Simulation summary

| Formula | Symmetry | Method | Bandwidth of the spin-wave dispersion [meV] |
|---|---|---|---|
| PdSbO₄ | I4₁md, no. 109 | r2SCAN meta-GGA | 459 |